| Formula | Space group | Case | Functional | Remark | Result |
|---|---|---|---|---|---|
| clean Al(111) surface | - | band of the C-H stretch of CH bonded to two C (4 modes per cell) at the reacting site after the step RuCp2 → Ru(C5H5)* + C5H5*, 1.1 nm² cell | PBEsol | such values missed their lab check in r2SCAN+rVV10; the product may have lower forms | mean harmonic wavenumber weighted by IR intensity 3118 cm^-1 |
| diamond-cubic Ge | Fd-3m | C on Ge's site next to interstitial O, at the measured lattice, charge 0, Cs symmetry, local vibrational mode: the 5th highest of 5 | r²SCAN | - | harm. freq. 419 cm^-1; harmonic LVM frequency with the defect's ¹⁶O replaced by ¹⁸O 407 cm^-1 |
| wurtzite gallium nitride | P63mc, no. 186 | complex of an indium substitutional on gallium and a boron substitutional on gallium, charge +1, C1 symmetry, local vibrational mode: the 7th highest of 9, in a phonon gap | r²SCAN | its lab check passed, but had no case like this | harm. freq. 423 cm^-1; harmonic vibrational frequency with the defect's ¹¹B replaced by ¹⁰B 428 cm^-1 |
| HfZrO4 | Pc | Si on Hf's site next to a vacancy of Hf, polar orthorhombic phase, Hf and Zr in alternate (001) planes, charge -4, C1 symmetry, local vibrational mode: the 2nd highest of 3, mainly a stretch of O-Si | PBEsol at r2SCAN's lattice | its lab check passed, but had no case like this | harm. freq. 846 cm^-1 |
| Q³ α-cristobalite SiO2(101) surface (4.9 SiOH nm⁻²) | - | band of the Ta-O stretch of OH bonded to Ta (one mode per cell) at the reacting site after the step Ta-O-H* + HfCl4 → Ta-O-HfCl3* + HCl (earlier: TaCl5 binds at O-H and loses Cl as HCl, then H2O replaces the grafted group's Cl with OH, releasing HCl (four times)), 1.6 nm² cell | PBEsol | such values missed their lab check in r2SCAN+rVV10; the product may have lower forms; less sure, as it couples to atoms that were held | harm. freq. 758 cm^-1 |
| bare Ag(111) | - | band of the rock of CH3 bonded to N (the 2nd highest in wavenumber of 3 such; 2 modes per cell) at the reacting site after the step SiMe3(NMe2) → SiMe3* + NMe2*, 1.2 nm² cell | PBEsol | such values missed their lab check in r2SCAN+rVV10; the product may have lower forms | mean harmonic wavenumber weighted by IR intensity 1057 cm^-1 |
| zinc-blende InP | F-43m | P on In's site next to P on In's site, charge 0, C1 symmetry, local vibrational mode: the 3rd highest of 15 found about its light atoms | RPBE at r2SCAN's lattice | further local modes may be missing | harmonic vibrational frequency (64-site supercell, single k-point) 368 cm^-1 |
| a-InGaZnO4 surface at a coverage of 6.9 OH/nm² | - | gain peak (mostly the symmetric C-H stretch of CH2 bonded to C and O) in the infrared difference spectrum (after less before, reacting groups only, field normal to the surface, 20 cm-1 line width) of the step O-H* + Si(OEt)4 → O-Si(OEt)3* + EtOH, 1.2 nm² cell | r2SCAN+rVV10 | such values missed their lab check in r2SCAN+rVV10; one small patch, and a learned potential made the glass; the product may have lower forms | harm. freq. 3009 cm^-1 |